Simulation summary

HISS run on monoclinic CuAlSSe [No. 9], (010)-oriented surface, 15.3 Å thick film finished: calculated energy gap = 3.24 eV
HISS run on orthorhombic Ag3AsS4 [No. 31], (100)-oriented surface, 15.5 Å thick film finished: calculated energy gap = 2.69 eV
HSE06 hybrid DFT run on hexagonal La3Co3Sb [No. 176], (0001)-oriented surface, 10.6 Å thick film finished: calculated energy gap = 0.00 eV
SCAN0 run on triclinic CuTaVO6 [No. 1] (remark: not the ground state; doubtful: the cells may differ in a second way, such as a distortion that only some of them made, so their differences needn't come from the stated change) finished: calculated energy gap = 3.90 eV
HISS run on tetragonal LaAu2GaSi [No. 129], (100)-oriented surface, 6.5 Å thick film finished: calculated energy gap = 0.00 eV
DFT (PBEsol) run on trigonal LiRhS2 [No. 164] finished: calculated energy gap = 0.77 eV
HISS run on CeO2, (111)-oriented film, around 9 angstroms thick, outermost oxygen swapped out for selenium finished: calculated energy gap = 1.38 eV
HISS run on hexagonal RuSn5Pb3 [No. 189] finished: calculated energy gap = 0.00 eV
DFT (PBEsol) run on Sc4GaC2Sb [P-6m2], (11-20) surface, 6.6 Å film finished: calculated energy gap = 0.00 eV
HSE06 hybrid DFT run on tetragonal MgVRu2 [No. 123] finished: calculated energy gap = 0.00 eV
HISS run on monoclinic NaO2Cl [No. 15], (100)-oriented surface, 11.6 Å thick film finished: calculated energy gap = 5.56 eV
DFT (PBEsol) run on trigonal Ru3Co2Ni [No. 156], (11-20)-oriented surface, 3.9 Å thick film finished: calculated energy gap = 0.00 eV